Sn3Y2Sb (space group I4_1/amd) | r²SCAN+rVV10, harmonic | 1D u_rms(Sn) at 298 K (r2SCAN+rVV10): 0.0909 Å